DFT results

rev-vdW-DF2 gives COOH on CH2CHCH2-precovered Ru(0001) (2.9 CH2CHCH2/nm²) (surface cell area 1.02 nm²) a net Bader charge on the adsorbate of -0.53 e, a work function change on adsorption of 0.18 eV and a highest harmonic wavenumber of the adsorbate of 3487 cm-1.
rev-vdW-DF2 predicts that Mo(C6H6)(CO)3 on the (110) surface of molybdenum precovered with 11.4 hydrogen atoms per nm² (surface cell area 1.75 nm²) has a net Bader charge on the adsorbate of -2.55 e, a work function change on adsorption of -0.93 eV and a highest harmonic wavenumber of the adsorbate of 3118 cm-1.
rev-vdW-DF2 gives CHCHCHCHCCHCH adsorbed on Rh(100) a net Bader charge on the adsorbate of -0.62 e, a work function change on adsorption (one adsorbate per 1.16 nm²) of -0.78 eV and a highest harmonic wavenumber of the adsorbate of 3027 cm-1.
rev-vdW-DF2 predicts that SiHCl2 on the Si-terminated tetragonal WSi2(112) surface at an initial Br coverage of 6.4 atoms/nm² (surface cell area 1.24 nm²) (remark: the surface itself rearranges; the layer rearranges into a higher form than its reference, and a lower one may exist; the layer has a lower arrangement that the search missed) has a net Bader charge on the adsorbate of -0.07 e, a work function change on adsorption of -0.06 eV and a highest harmonic wavenumber of the adsorbate of 2129 cm-1.
rev-vdW-DF2 gives SiH3SiH2(ads) on (Ni,Si)-terminated NiSi(111) with CO(ads) already present at 8.6 nm⁻² (surface cell area 1.16 nm²) (remark: the surface itself rearranges; the layer rearranges into a higher form than its reference, and a lower one may exist) a net Bader charge on the adsorbate of 0.21 e, a work function change on adsorption of -0.28 eV and a highest harmonic wavenumber of the adsorbate of 2219 cm-1.
r2SCAN+rVV10 gives XeF2 adsorbed on fluorinated rutile SnO2(110), with 4.7 terminal F and 4.7 bridging F per nm² (coverage 0.78 per nm², intact) a net Bader charge on the adsorbate of 0.02 e and a vacuum level shift on adsorption of -0.21 eV.
rev-vdW-DF2 predicts that SiCl4 on tetragonal MoSi2(112), Si-terminated, precovered with C6H6 (1.8 nm⁻²) (surface cell area 1.65 nm²) has a net Bader charge on the adsorbate of -0.04 e, a work function change on adsorption of -0.03 eV and a highest harmonic wavenumber of the adsorbate of 592 cm-1.
rev-vdW-DF2 gives N2 on Ir(111) at an initial Cp coverage of 1.9 nm⁻² (surface cell area 1.61 nm²) (remark: the layer has a lower arrangement that the search missed) a net Bader charge on the adsorbate of -0.29 e, a work function change on adsorption of 0.14 eV and a highest harmonic wavenumber of the adsorbate of 2076 cm-1.
rev-vdW-DF2 predicts that Si2Cl6 adsorbed on Si-terminated NbSi2(10-12) precovered with 3.3 N(CH3)2 per nm² (1.53 nm² cell) (remark: an adsorbed state may be short-lived) has a net Bader charge on the adsorbate of -0.05 e, a work function change on adsorption of 0.12 eV and a highest harmonic wavenumber of the adsorbate of 588 cm-1.
r2SCAN+rVV10 predicts that MoO2Cl2 on GaN(0001) where there are three F to every four outermost Ga atoms (coverage 0.95 × 10¹⁴ cm⁻², molecular state) (remark: the slab has an unscreened polarization field; a bond of the surface opens) has a net Bader charge on the adsorbate of 0.09 e and a vacuum level shift on adsorption of -0.88 eV.
rev-vdW-DF2 predicts that SiH2CH3 on the Si-terminated CoSi2(111) surface bearing 1.3 N,N′-diisopropylacetamidinate ligands per nm² (1.49 nm² cell, iPr-amd: N,N'-diisopropylacetamidinate) has a net Bader charge on the adsorbate of -0.05 e, a work function change on adsorption of -0.22 eV and a highest harmonic wavenumber of the adsorbate of 3028 cm-1.
rev-vdW-DF2 gives TaI5 on Al3Ta(110) with Al termination and an I precoverage of 5.7 per nm² (surface cell area 1.4 nm²) a net Bader charge on the adsorbate of -0.03 e, a work function change on adsorption of -0.22 eV and a highest harmonic wavenumber of the adsorbate of 214 cm-1.
rev-vdW-DF2 predicts that Zr(CH3O)(MeCp)2(CH2) adsorbed on Al-terminated D023-ZrAl3(110) has a net Bader charge on the adsorbate of -1.27 e, a work function change on adsorption (one adsorbate per 2.45 nm²) of -0.79 eV and a highest harmonic wavenumber of the adsorbate of 3159 cm-1.
rev-vdW-DF2 gives CH3 on iPr-amd-precovered Al/Ni-terminated NiAl(110) (1.2 iPr-amd/nm²) (1.64 nm² cell, iPr-amd: N,N'-diisopropylacetamidinate) a net Bader charge on the adsorbate of -0.59 e, a work function change on adsorption of -0.10 eV and a highest harmonic wavenumber of the adsorbate of 2916 cm-1.
r2SCAN+rVV10 gives SiF4 adsorbed on bare monoclinic HfO2(001) (coverage 0.95 per nm², intact) (remark: the surface is metastable, as it has a lower form; at best metastable, as a reacted form is lower in r2SCAN+rVV10; a bond of the surface opens) a net Bader charge on the adsorbate of -0.01 e and a vacuum level shift on adsorption of 0.35 eV.
rev-vdW-DF2 gives Ni(CO)2 adsorbed on Al-terminated Ni2Al3(10-11) a net Bader charge on the adsorbate of -2.07 e, a work function change on adsorption (one adsorbate per 1.21 nm²) of 0.59 eV and a highest harmonic wavenumber of the adsorbate of 1949 cm-1.
rev-vdW-DF2 gives SiHF adsorbed on Pt(111) a net Bader charge on the adsorbate of 1.01 e, a work function change on adsorption (one adsorbate per 1.29 nm²) of -0.02 eV and a highest harmonic wavenumber of the adsorbate of 2123 cm-1.
r2SCAN+rVV10 predicts that HBr adsorbed on the clean TiC(100) surface (coverage 0.82 × 10¹⁴ cm⁻², molecular state) (remark: at best metastable, as a reacted form is lower in r2SCAN+rVV10) has a net Bader charge on the adsorbate of 0.00 e and a work function change on adsorption of -0.23 eV.
rev-vdW-DF2 gives PH2 adsorbed on Al/Ru-terminated RuAl(110) a net Bader charge on the adsorbate of -0.16 e, a work function change on adsorption (one adsorbate per 1.01 nm²) of -0.15 eV and a highest harmonic wavenumber of the adsorbate of 2269 cm-1.
rev-vdW-DF2 gives SiHI2 on NiSi2(111) with Si termination and an Ni precoverage of 15.6 per nm² (surface cell area 1.15 nm²) a net Bader charge on the adsorbate of 0.05 e, a work function change on adsorption of -0.12 eV and a highest harmonic wavenumber of the adsorbate of 1482 cm-1.
r2SCAN+rVV10 gives RuO4 on the fluorinated anatase TiO2(101) surface, terminal F 5.2 nm⁻², bridging F 5.2 nm⁻² (coverage 0.86 × 10¹⁴ cm⁻², molecular state) a net Bader charge on the adsorbate of 0.01 e and a vacuum level shift on adsorption of -0.04 eV.
rev-vdW-DF2 gives SiCl4 on the N(CH3)2-modified TaSi2(10-12) slab (silicon termination, initial N(CH3)2 surface density 3.9 per nm²) (surface cell area 1.53 nm²) a net Bader charge on the adsorbate of 0.00 e, a work function change on adsorption of 0.04 eV and a highest harmonic wavenumber of the adsorbate of 596 cm-1.
rev-vdW-DF2 gives NH on η2-CuAl(001) with mixed Al/Cu termination (cell axes ordered b < c < a) a net Bader charge on the adsorbate of -1.49 e, a work function change on adsorption (one adsorbate per 1.23 nm²) of 0.05 eV and a highest harmonic wavenumber of the adsorbate of 3384 cm-1.
rev-vdW-DF2 gives Al(CH3)2* on Al/Ir-terminated IrAl(110) precovered with 3.9 Al*/nm² (surface cell area 1.02 nm²) a net Bader charge on the adsorbate of 0.53 e, a work function change on adsorption of 0.27 eV and a highest harmonic wavenumber of the adsorbate of 2981 cm-1.